Task: estimate the r2SCAN+D3(BJ)-ATM result for La2Si2O7 (#11) (+1.5% equibiaxial strain in (001)).
Answer: harmonic mean of the directional hole effective masses 1.921 m_0, elastic strain energy 3.665 meV atom⁻¹ and mean in-plane stress σ∥ (positive = tensile) 2.701 GPa

Task: estimate the SevenNet-0 (machine-learned potential) result for HfTe2 (P-3m1).
Answer: V/N 30.4 Å³/atom

Task: estimate the PBEsol result for MnNb4C2S4 (#10) ([100] axis strained uniaxially by +2%).
Answer: average DOS within approximately ±0.4 eV of the Fermi level 0.451 states/eV per atom, spin polarisation in the vicinity of the Fermi level -13.54 %, largest local spin magnetic moment μ_spin 1.638 μ_B, elastic strain energy 3.972 meV atom⁻¹ and uniaxial normal stress (compression negative) 4.784 GPa

Q: What does PBE give for B2 AlRh?
A: The average DOS within approximately ±0.2 eV of the Fermi level is 0.290 states/eV per atom and the average Fermi velocity is 5.496 10⁵ m/s.

Q: What does AM05 give for PbHfBa2O6 (#123)?
A: The calculated Eg^dir is 0.550 eV.

Q: What does PBE give for GeF2 (#225)?
A: The calculated band gap Eg is 3.82 eV.

Q: What does PBE+D3(BJ) give for AlP3N4 (P-6m2)?
A: The average DOS within approximately ±0.2 eV of the Fermi level is 0.259 states/eV per atom.

Task: estimate the MS2 result for ordered In0.5Al0.5N (#8).
Answer: calculated band gap Eg 1.31 eV
In the lab, In0.5Al0.5N (alloy, wurtzite, P63mc) shows an optical gap of 2.56 eV (film, sputtered on sapphire, degenerate n-type 10^20-10^21 cm-3, Burstein-Moss shifted).

Task: estimate the MACE-MPA-0 (machine-learned potential) result for Al2GaInS6 (#8).
Answer: V/N 20.7 Å³/atom

Q: What does rigid-ion Morse (force field) give for ZnMg5O6 (#157) ((10-10)-plane biaxial strain: +3%, cell clamped out of plane)?
A: The elastic strain energy is 16.32 meV atom⁻¹ and the mean in-plane stress σ∥ (positive = tensile) is 6.866 GPa.

Task: estimate the PBEsol result for V2YLaO6 (#31) (shear strain of +3% between the [001] and [100] directions).
Answer: average DOS within approximately ±0.4 eV of the Fermi level 0.482 states/eV per atom, spin polarisation in the vicinity of the Fermi level 94.05 %, largest local spin magnetic moment μ_spin 1.748 μ_B, elastic strain energy 2.359 meV atom⁻¹ and shear stress 2.207 GPa

Task: estimate the PET-OMAD-S (machine-learned potential) result for SnAlZr4 (#187).
Answer: bulk modulus K 105 GPa

Q: What does SevenNet-0 (machine-learned potential) give for InCuAgNi (#47)?
A: The E_f is 0.02 eV/atom.

Q: What does PBE give for HgPbTe2 (#166)?
A: The mass per unit volume is 8.629 g/cm³, the average nearest-neighbor distance is 3.142 Å, the a-axis lattice constant is 4.503 Å, the lattice parameter c is 21.79 Å and the mean bond length between the Hg site and its 6 nearest neighbours is 3.112 Å.

Task: estimate the MS2 result for AlIr3 (#221) (remark: doubtful: it includes the strain energy of another functional's geometry).
Answer: E_f -0.31 eV/atom

Q: What does PBEsol give for GaFe2 (#65) (12 GPa)?
A: The average DOS within approximately ±0.4 eV of the Fermi level is 0.906 states/eV per atom and the largest local spin magnetic moment μ_spin is 1.768 μ_B.